Calculated properties

Calculations on a Ga atom (neighbours O at 1.86, 1.89, 1.89, 1.98 and 2.18 Å; nearest metal Zn at 2.91 Å; 4.01 Å from the defect) at interstitial H (charge 0; as H on metal; nearest metals Zn at 1.7 Å, Ga at 2.4 Å, In at 2.7 Å, Zn at 2.8 Å and Ga at 2.9 Å) in InGaZnO$_4$ in the amorphous state with r2SCAN (remark: a learned potential made the glass; the structure isn't a minimum in HSE06; this method's Ga and In couplings were 30 to 70% too small in two measured radicals; the isotropic part lacks core polarization; this form is never the stable one in HSE06) yield an A$_{iso}$(⁶⁹Ga) of -27.9 MHz, a smallest-magnitude principal value of the ⁶⁹Ga hyperfine tensor of -25.1 MHz, an intermediate-magnitude principal component of the gallium-69 hyperfine interaction of -29.1 MHz and a ⁶⁹Ga hyperfine coupling A$_{zz}$ (largest-magnitude principal value) of -29.6 MHz.
With HSE06 on r2SCAN geometries, we obtain for a Ga atom (neighbours O at 1.89, 1.93, 1.96, 1.96 and 2.00 Å; nearest metal Ga at 2.89 Å; 5.22 Å from the defect) at an O vacancy holding two H (charge +1; as one H on metal and a hydroxyl; the missing O was bonded to 3 Ga; nearest metals Ga at 2.0 Å, Ga at 2.2 Å, Ga at 2.6 Å, Ga at 2.7 Å and Ga at 2.9 Å) in Ga$_2$O$_3$ in the amorphous state (remark: not checked against measurements; a learned potential made the glass; this method's Ga and In couplings were 30 to 70% too small in two measured radicals; the isotropic part lacks core polarization; this form is never the stable one in HSE06) an A$_{iso}$(⁶⁹Ga) of 74.9 MHz, a smallest-magnitude principal value of the ⁶⁹Ga hyperfine tensor of 71.3 MHz, an intermediate-magnitude principal component of the gallium-69 hyperfine interaction of 71.4 MHz and a ⁶⁹Ga hyperfine coupling A$_{zz}$ (largest-magnitude principal value) of 81.9 MHz.